First-principles data

We ran DFT (LDA) on orthorhombic SnMgSeTe (Ima2) and found that its mean atomic volume is 25.9 Å³ per atom.